Simulation summary

A scandium atom occupying a hafnium lattice site adjacent to an interstitial copper atom (Sc_Hf–Cu_i) in monoclinic hafnium(IV) oxide (space group P21/c, #14) was studied in DFT-HSE06, where its binding energy of the complex (positive means attraction) for Fermi energy at mid-gap equals 0.51 eV, its binding energy of the complex (positive means attraction) for Fermi energy at the conduction band edge equals 0.12 eV and its binding energy of the complex (positive means attraction) for neutral pair from neutral constituents equals 4.95 eV. Within DFT-HSE06, a magnesium atom occupying a zirconium lattice site adjacent to a strontium atom occupying a zirconium lattice site (MgZr–SrZr) in m-zirconium(IV) oxide is found to have a binding energy of the complex (positive means attraction) for (Mg_Zr–Sr_Zr)^{4-} from Mg_Zr^{2-} + Sr_Zr^{2-} of -0.52 eV.